DFT results

With r²SCAN, we obtain for BaMg5Ag2 [Immm] a density of 3.85 g/cc, a ΔE vs. competing phases of 25 meV/atom, a cohesive energy of 2.19 eV atom⁻¹ and a N(E_F) of 0.62 per eV per atom.